Calculated properties

* La3PdAg2In3 (P-62m): DFT (r2SCAN) Fermi-level density of states 0.65 per eV per atom